PBE0-D3(BJ) gives gaseous NbF5(NH3) a shortest Nb-F distance (centre to ligand) of 1.842 Å, a longest Nb-F distance (centre to ligand) of 1.871 Å, a Nb-N distance (centre to ligand) of 2.326 Å, an intrinsic atomic orbital charge on the central Nb of 2.16 e and a Bader charge on the central Nb of 3.13 e.